Calculated properties

Crystal  Space group  Case  Method  Remark  Result
H3PO4-assisted hydrolysis of the Si–N bond in the silicon nitride cluster model Si(NH2)2F-N(SiH3)2 in aqueous solution  -  3 extra explicit H2O, [etchant] = 1 M, associative pathway  B3LYP-D4/C-PCM  this method missed its lab check; probably overstates the barrier, as another protonated group would leave first; counts from a minimum that may not be reached; ωB97M-V's Si-N barriers are far below those from measured etch rates  rise in G at 25 °C evaluated between the same two points as the ωB97M-V barrier 41.8 kJ mol⁻¹
ligand redistribution SiH2I2(g) + SiCl4(g) → SiHClI2(g) + SiHCl3(g)  -  -  PBE0-D3(BJ)//ωB97X-D3(BJ)  not checked against measurements  enthalpy of activation at 298 K (singlet pathway, from separated reactants) 157.9 kJ mol⁻¹
transition state of the gas-phase ligand exchange Sc(Me-amd)3 + BH3 → ScH(Me-amd)2 + BH2N(C(CH3)(NCH3))(CH3)  -  singlet path, step 1 of 2; Me-amd: N,N'-dimethylacetamidinate  ωB97X-D3(BJ)  -  imaginary frequency ν‡ (absolute value) 67 cm^-1; total Hirshfeld charge of the reactant 1 fragment 0.04 e
TiN(001)/m-HfO2(010)/TiN(001) stack  -  N atom (bonded to 6 Ti at 2.02 to 2.15 Å; 3.0 Å from the defect's centre; 2.1 Å into the electrode from the electrode's outer plane) at C on N's site (in the electrode's outer plane) in a stack  PBEsol ΔSCF on r2SCAN geometries  atoms' shifts narrowly missed their lab check; one small model of the interface; the stack has a lower, rebuilt form  N 1s core-level shift (CLS) referenced to the same atom in the defect-free cell -0.06 eV; N 1s core-level shift in the initial-state approximation, with respect to the same atom in the absence of the defect -0.06 eV; final-state contribution to the N 1s core-level shift relative to the same atom without the defect 0.00 eV
rutile titanium(IV) oxide  P4_2/mnm, No. 136  Os-for-Ti substitution (Os_Ti), N↑ − N↓ equivalent to 2 μB at q = +2 and 3 μB at q = +1  HSE06 + one-dimensional multiphonon theory  depends on the cell's size; other routes probably dominate; depends on where the coupling is taken; such values missed their lab check badly, and real capture can be far faster  direct non-radiative multiphonon capture cross-section for electrons at room temperature, defect initially in charge state +2 8e-22 cm²; direct non-radiative multiphonon capture cross-section for electrons at 150 K, defect initially in charge state +2 3.7e-22 cm²; direct non-radiative multiphonon capture cross-section for electrons at 450 K, defect initially in charge state +2 2.3e-21 cm²; direct multiphonon electron capture coefficient at room temperature for the defect in charge state +2 9.8e-15 cm³/s; apparent activation energy for thermally activated electron capture, from σn(T) near 300 K, capture at charge +2 0.06 eV
O migration along the Σ9 (221)[1-10] symmetric tilt GB of bcc Mo  -  -  RPBE  the same calculation in r2SCAN missed its lab check  energy penalty for substitutional occupancy by O relative to its most stable state there 0.37 eV; excess energy of O on an interstitial site over the most favorable O configuration there 0.00 eV
(101) surface of α-cristobalite SiO2 with 4.9 Q³ silanols/nm²  -  band of the O-C stretch of CH2 bonded to C and O (mixed with the bend of OH bonded to Si; the higher in wavenumber of 2 such; one mode per cell) at the reacting site after the step O-HfCl3* + glycol → O-HfCl2(OCH2CH2OH)* + HCl (earlier: HfCl4 binds at O-H and loses Cl as HCl), slab model with a cell area of 1.6 nm²  DFT (PBEsol)  such values missed their lab check in r2SCAN+rVV10; another conformer than in r2SCAN+rVV10; the product may have lower forms  harm. freq. 1099 cm^-1
zinc-blende gallium monoarsenide  F-43m, No. 216  Bi-for-Ga substitution (Bi_Ga), N↑ − N↓ equivalent to 0 μB at q = +2 and 1 μB at q = +1  HISS  from an extrapolated curve; such barriers missed their lab check, and real ones can be far lower  classical electron capture barrier at charge +2 from the configuration coordinate diagram 1.70 eV
monoclinic zirconium(IV) oxide  P2_1/c, No. 14  N interstitial (N_i), net magnetization 0 μB (q = +1), 1 μB (q = 0), metastable geometry for q = +1  HISS  one charge is never the lowest (negative U); this method missed its lab check  transition level ε(+1/0) measured from the VBM 3.00 eV; transition level ε(+1/0) measured down from the CBM 3.14 eV
amorphous oxide of In and Ga in the atomic ratio 2:1  -  O atom (bonded to 3 In; 3.85 Å from the defect) at interstitial H (charge -1; as a hydroxyl; nearest metals Ga at 2.4 Å, In at 2.6 Å, Ga at 2.8 Å, In at 3.0 Å and In at 3.1 Å)  LAK on r2SCAN geometries  such values missed their lab check; a learned potential made the glass; metals trap two of the electrons, and in HSE06 such forms are almost never as stable as charge +1  ¹⁷O quadrupole coupling C_Q (eQV_zz/h) 5.11 MHz
the aqueous cleavage of the Si-O bond of Si(OH)F2-OSiH3 (a cluster model of SiO2) by water  -  no further explicit waters, etchant at 1 mol/L, an alternative to the lowest path found, associative path  r2SCAN-D4/SMD//B3LYP-D4  this method missed its lab check; the vibrations don't confirm a saddle  Gibbs free energy barrier at 25 °C (largest rise from the reactants or any preceding minimum) 113.5 kJ mol⁻¹
diffusion of the interstitial N along the coincidence interface of Al3Sc(111) with Ti(0001)  -  matched at 1:4 surface cells, rotated by 0°, Ti strained by -1.6% and -1.6%  RPBE  the same calculation in r2SCAN missed its lab check; an idealized interface; the defect probably lies lower away from the interface  ΔEm ([10-1]) 0.58 eV; ΔEm ([-12-1]) 0.58 eV; lowest-direction migration energy relative to bulk -0.32 eV; migration barrier in the easiest direction minus the bulk's, plus the segregation energy -1.83 eV
the reaction NH2* + O* → NH* + OH* on Al-terminated NiAl(100)  -  -  r2SCAN+rVV10//rev-vdW-DF2  not checked against measurements  reaction energy with each species adsorbed separately 0.84 eV
gaseous CF2Cl  -  name: chlorodifluoromethyl radical  binary-encounter-Bethe (BEB) theory on G0W0 levels//ωB97X-D3(BJ)  this method missed its lab check  peak total electron-impact ionisation cross-section 6.97 Å²
SiO2/Si(001) (model 3)  -  Si dangling bond (backed by three Si, a centre of the Pb family) with added S near the interface, 0.9 Å deep in Si, measured from interface 1  HSE06 hybrid DFT  one site in one model; shallow levels aren't counted; a lower structure may be missing; the passivant also bonds to other atoms; its rebonding leaves an atom further out short of a bond  stable charge state at the Si VBM 1 e; equilibrium charge state at EF = EC in Si 0.00 e
h-BN  P63/mmc  Mg on B's site next to O on N's site, at the measured lattice, charge -1, spin 1/2, about Cs symmetry, nucleus: B with 3 N at 1.48 to 1.51 Å, with the most spin  HSE06 hybrid DFT  -  boron-11 quadrupole coupling constant (QCC) 0.96 MHz; ηQ 0.60; Voronoi atomic spin population ρ 0.409 electrons; s-orbital spin population in the atom's PAW sphere 0.023 electrons; l = 1 component of the spin population in the atom's PAW sphere 0.183 electrons